Calculated properties

aqueous cleavage of the Si-O bond of Si(OPO(OH)2)(OSiH3)2-OSiH3 (a cluster model of SiO2) by OH⁻, 3 additional explicit water molecules, 1 M etchant, associative mechanism; r²SCAN-D4/SMD//B3LYP-D4 (remark: this method missed its lab check); Gibbs energy barrier at 25 °C (largest rise from the reactants or any minimum reached first): 38.7 kJ/mol; log10 of the Eyring rate per bond in s⁻¹ (25 °C, 1 mol/L of etchant): 6.0
Ge-H bond oxidation by H2O2 in water (SiGe cluster model GeH2(SiH3)-H), oxidation in a single elementary step, 1 molar etchant, 3 more waters included explicitly; r²SCAN-D4/SMD//B3LYP-D4 (remark: this method missed its lab check; B3LYP-D4 and ωB97M-V disagree, so the saddle may be misplaced; ωB97M-V's barriers for Ge and SiGe are far above those from measured etch rates); Gibbs energy barrier at 25 °C (largest rise from the reactants or any minimum reached first): 92.1 kJ/mol; log10 of the Eyring rate per bond in s⁻¹ (25 °C, 1 mol/L of etchant): -3.3
aqueous Si-O scission with HF2⁻ as the etching species (Si(OH)3-OSi(OH)3 cluster for SiO2), 3 additional explicit water molecules, 1 M etchant, associative mechanism; ωB97M-V/SMD//B3LYP-D4 (remark: this method missed its lab check); Gibbs energy barrier at 25 °C (largest rise from the reactants or any minimum reached first): 46.9 kJ/mol; log10 of the Eyring rate per bond in s⁻¹ (25 °C, 1 mol/L of etchant): 4.6; log10 of the second-order Eyring rate constant per bond in L mol⁻¹ s⁻¹ (25 °C, dilute limit): 6.0
aqueous reaction between the OH⁻ anion and Si(OH)F2-H that breaks the Si–H bond, 3 additional explicit water molecules, 1 M etchant, associative mechanism; ωB97M-V/C-PCM//B3LYP-D4 (remark: this method missed its lab check); Gibbs energy barrier at 25 °C (largest rise from the reactants or any minimum reached first): 74.6 kJ/mol; log10 of the Eyring rate per bond in s⁻¹ (25 °C, 1 mol/L of etchant): -0.3
the aqueous cleavage of the Si-N bond of Si(NH2)2F-NHSiH3 (a cluster model of silicon nitride) by water (helped by F⁻), 3 further explicit waters, etchant at 1 mol/L, associative path; r²SCAN-D4/SMD//B3LYP-D4 (remark: this method missed its lab check; probably overstates the barrier, as another protonated group would leave first; ωB97M-V's Si-N barriers are far below those from measured etch rates); Gibbs energy barrier at 25 °C (largest rise from the reactants or any minimum reached first): 58.9 kJ/mol; log10 of the Eyring rate per bond in s⁻¹ (25 °C, 1 mol/L of etchant): 2.5
the aqueous cleavage of the Si-O bond of SiF3-OSi(OH)F2 (a cluster model of SiO2) by water, 3 further explicit waters, in pure water, an alternative to the lowest path found, associative path; PBE0-D3(BJ)/SMD//B3LYP-D4 (remark: this method missed its lab check; rough, as a constrained structure stands in for a saddle); Gibbs energy barrier at 25 °C (largest rise from the reactants or any minimum reached first): 31.9 kJ/mol
Ge-Si bond oxidation in an aqueous medium with HO2⁻ as the oxidant (SiGe represented by a Ge(SiH3)(OH)2-SiH3 cluster), stepwise oxidation mechanism, 4 additional explicit waters, etchant concentration 1 mol/L; ωB97M-V/SMD//B3LYP-D4 (remark: this method missed its lab check; ωB97M-V's barriers for Ge and SiGe are far above those from measured etch rates); Gibbs energy barrier at 25 °C (largest rise from the reactants or any minimum reached first): 17.3 kJ/mol; log10 of the Eyring rate per bond in s⁻¹ (25 °C, 1 mol/L of etchant): 9.8; log10 of the second-order Eyring rate constant per bond in L mol⁻¹ s⁻¹ (25 °C, dilute limit): 9.8
rupture of the silicon–carbon bond of the low-k organosilicate model compound SiF3-CH3 by the OH⁻ anion in an aqueous medium, 4 additional explicit water molecules, 1 M etchant, associative mechanism; ωB97M-V/C-PCM//B3LYP-D4 (remark: this method missed its lab check); Gibbs energy barrier at 25 °C (largest rise from the reactants or any minimum reached first): 136.8 kJ/mol; log10 of the Eyring rate per bond in s⁻¹ (25 °C, 1 mol/L of etchant): -11.2
H3O⁺-mediated Si–C bond hydrolysis in SiF3–CH3 (low-k SiCOH cluster model) in aqueous solution, 6 additional explicit water molecules, 1 M etchant, associative mechanism; ωB97M-V/SMD//B3LYP-D4 (remark: this method missed its lab check; probably too high, as the hydronium must stay beside the bond); Gibbs energy barrier at 25 °C (largest rise from the reactants or any minimum reached first): 156.8 kJ/mol; log10 of the Eyring rate per bond in s⁻¹ (25 °C, 1 mol/L of etchant): -14.7; log10 of the second-order Eyring rate constant per bond in L mol⁻¹ s⁻¹ (25 °C, dilute limit): -14.7
HCl-induced splitting of Ga(OH)2(H2O)-NHGa(OH)2(H2O) (GaN model cluster) at its Ga–N bond under aqueous conditions, reactants plus 3 explicit H2O, preformed etchant complex conc. 1 M, incoming group attaches to the metal first; LC-ωPBE-D3(BJ)/SMD//B3LYP-D4 (remark: this method missed its lab check; the metal has fewer neighbors than in many solids, so may react far more easily than its film; the metal may hold too few waters; ωB97M-V's barriers on metals are below measured ones; forms with a further bridge, which can be much lower, were left out); Gibbs energy barrier at 25 °C (largest rise from the reactants or any minimum reached first): 62.3 kJ/mol; log10 of the Eyring rate per bond in s⁻¹ (25 °C, 1 mol/L of preassociated etchant): 1.9
the aqueous cleavage of the Si-O bond of SiF3-OSO2OH (a cluster model of SiO2 in sulfuric acid) by H3PO4, 3 further explicit waters, etchant at 1 mol/L, an alternative to the lowest path found, associative path; PBE0-D3(BJ)/SMD//B3LYP-D4 (remark: this method missed its lab check); Gibbs energy barrier at 25 °C (largest rise from the reactants or any minimum reached first): 28.3 kJ/mol
water attack on the SiN_x model cluster Si(OH)3-NH2 in the aqueous phase with rupture of the Si–N bond, 1 further explicit water, in pure water, associative path; DLPNO-CCSD(T)/CBS//B3LYP-D4 plus ωB97M-V/SMD solvation (remark: this method missed its lab check; ωB97M-V's Si-N barriers are far below those from measured etch rates); Gibbs energy barrier at 25 °C (largest rise from the reactants or any minimum reached first): 76.0 kJ/mol; log10 of the Eyring rate per bond in s⁻¹ (25 °C, in pure water): -0.5